Simulation summary

optB88-vdW gives a neutral missing hafnium atom (v_Hf) (next to 3 C and 1 N) in C₃Hf₈N₂ [C2/m] (26-atom cell, from the pure elements) (remark: doubtful: it includes the strain energy of another functional's geometry) a formation energy of 4.95 eV.
r2SCAN gives a neutral Ge vacancy (site 5 of 11) in Ge11SiC4 [Pm] (48-atom cell, from the pure elements) (remark: doubtful) a formation energy of 0.35 eV.
r2SCAN+SOC predicts that a neutral missing germanium atom (v_Ge) (9-fold site) in BaGe₄Pd₆ [P-6m2] (33-atom cell, from the pure elements) (remark: doubtful: it includes the strain energy of another functional's geometry) has a formation energy of 1.84 eV.
r2SCAN gives a neutral missing silver atom (v_Ag) (site 2 of 2) in Ag₃Au [I4/mmm] (32-atom cell, Au-rich) a formation energy of 0.79 eV.
HSE06 predicts that neutral carbon at an interstitial site (Cᵢ) in Au₃Ba₂SnZn₄ [P-4m2] (30-atom cell, from the pure elements) (remark: doubtful: it includes the strain energy of another functional's geometry) has a formation energy of 2.85 eV.
PBEsol gives neutral zirconium on the hafnium site (Zr_Hf) in C₆Hf₂W₃Zr [C2/m] (24-atom cell, from the pure elements) a formation energy of 0.09 eV.
MS1 predicts that neutral zinc on the mercury site (Zn_Hg) (site 1 of 2) in HgS₃Zn₂ [R3] (24-atom cell, from the pure elements) (remark: doubtful: it includes the strain energy of another functional's geometry) has a formation energy of -1.51 eV.
r2SCAN+SOC gives a neutral Al vacancy (next to 4 Al, 2 Ir and 8 Sc) in Sc4IrAl3 [Pmmm] (32-atom cell, from the pure elements) a formation energy of 1.29 eV.
WC predicts that a neutral missing oxygen atom (v_O) (site 3 of 5) in BaNaO₇ScSi₂ [P2₁/m] (24-atom cell, from the pure elements) (remark: doubtful: it includes the strain energy of another functional's geometry) has a formation energy of 5.80 eV.
r2SCAN gives neutral yttrium on the scandium site (Y_Sc) (site 2 of 3) in In₃N₇Sc₃Y [Cm] (42-atom cell, from the pure elements) a formation energy of 0.44 eV.
OFR2 predicts that neutral niobium on the tungsten site (Nb_W) (next to 2 Nb, 2 Ta and 4 W) in ordered Ta₀.₆Nb₀.₄W [P2/m] (40-atom cell, from the pure elements) (remark: doubtful: it includes the strain energy of another functional's geometry) has a formation energy of 0.10 eV.
r2SCAN predicts that a neutral missing tin atom (v_Sn) (4-fold site) in ordered SnGe₁.₅Si₀.₅N₄ [R3m] (28-atom cell, from the pure elements) has a formation energy of 7.72 eV.
HSE06 predicts that a neutral O vacancy (next to 1 Hf and 2 Ti) in HfTiO4 [Pnc2] (24-atom cell, from the pure elements) has a formation energy of 6.21 eV.
SCAN+rVV10 predicts that a neutral missing magnesium atom (v_Mg) (site 1 of 3) in AlMg₅Pt₆ [Immm] (24-atom cell, from the pure elements) (remark: doubtful: it includes the strain energy of another functional's geometry) has a formation energy of 2.93 eV.
LDA gives neutral boron at an interstitial site (Bᵢ) in CaCu₂Ge [P6₃/mmc] (32-atom cell, from the pure elements) (remark: doubtful: it includes the strain energy of another functional's geometry) a formation energy of 1.53 eV.
r2SCAN+rVV10 predicts that a neutral Se vacancy (site 3 of 4) in ZrPtSe2Te2 [P3m1] (36-atom cell, from the pure elements) has a formation energy of 3.54 eV.
HSE06 predicts that a neutral Sc-on-Ba antisite (site 2 of 2) in Ba3ScBi2O9 [P-3m1] (30-atom cell, from the pure elements) (remark: doubtful: it includes the strain energy of another functional's geometry) has a formation energy of 0.22 eV.
r2SCAN gives a neutral missing zinc atom (v_Zn) in KSbZn [P-6m2] (24-atom cell, from the pure elements) (remark: doubtful) a formation energy of 1.44 eV.
HSE06 predicts that a neutral Ir vacancy (site 1 of 3) in La4Ir3Cu [Pmm2] (32-atom cell, from the pure elements) (remark: doubtful: it includes the strain energy of another functional's geometry) has a formation energy of 0.87 eV.
MACE-MPA-0 (machine-learned potential) gives a neutral missing oxygen atom (v_O) (next to 1 Rh and 2 Ta) in O₄RhTa [P2/c] (48-atom cell, from the pure elements) a formation energy of 3.80 eV.
SevenNet-0 (machine-learned potential) gives a neutral missing scandium atom (v_Sc) (next to 2 Ge, 10 Sc and 3 Te) in Ge₃Sc₁₀Te₃ [P-62m] (32-atom cell, from the pure elements) a formation energy of 0.88 eV.
r2SCAN+rVV10 predicts that a neutral missing titanium atom (v_Ti) (site 2 of 2) in PtS₈SnTi₂ [P3m1] (36-atom cell, from the pure elements) has a formation energy of 6.13 eV.
r2SCAN predicts that a neutral N vacancy in SrRh2B2N [I4/mmm] (30-atom cell, from the pure elements) has a formation energy of 1.55 eV.
optB86b-vdW predicts that neutral hydrogen at an interstitial site (Hᵢ) in C₄MoNTi₄ [R-3m] (40-atom cell, from the pure elements) (remark: doubtful: it includes the strain energy of another functional's geometry) has a formation energy of 1.29 eV.
HSE06 gives a neutral missing indium atom (v_In) (site 2 of 2) in GeIn₂MgO₆ [R3] (40-atom cell, from the pure elements) (remark: doubtful: it includes the strain energy of another functional's geometry) a formation energy of 9.30 eV.
HSE06 gives a neutral missing copper atom (v_Cu) (next to 4 Al, 3 Cu and 4 Ir) in Al₃Cu₃Ir₂ [P3m1] (32-atom cell, from the pure elements) (remark: doubtful: it includes the strain energy of another functional's geometry) a formation energy of 0.44 eV.
r2SCAN+D3(BJ) predicts that a neutral Se vacancy (site 8 of 9) in Hf3Zr2SSe9 [P3m1] (45-atom cell, from the pure elements) has a formation energy of 3.83 eV.
r2SCAN+rVV10 predicts that a neutral missing tellurium atom (v_Te) (site 2 of 2) in ordered CoTeCl₀.₅Br₀.₅ [Pmm2] (24-atom cell, from the pure elements) has a formation energy of 1.25 eV.
PBEsol predicts that a neutral missing titanium atom (v_Ti) (8-fold site) in ordered TiNiCuIn₀.₅Al₀.₅ [P-4m2] (32-atom cell, from the pure elements) has a formation energy of 1.92 eV.
r2SCAN+D3(BJ)-ATM predicts that a neutral In vacancy (site 5 of 6) in In6GaAlP8 [R3m] (48-atom cell, from the pure elements) has a formation energy of 4.70 eV.
r2SCAN gives neutral boron on the gallium site (B_Ga) in As₂B₂GaN [P3m1] (54-atom cell, from the pure elements) a formation energy of 1.99 eV.
PBEsol gives a neutral In vacancy in In2Ga2PAs3 [Fmm2] (32-atom cell, from the pure elements) a formation energy of 3.17 eV.